Simulation summary

| crystal | symmetry | method | density [g/cm³] | ΔE vs. competing phases [meV/atom] | cohesive energy per atom [eV atom⁻¹] |
|---|---|---|---|---|---|
| CuCrP2Se6 | P21/c | r2SCAN+rVV10 | 4.71 | -21 | 3.46 |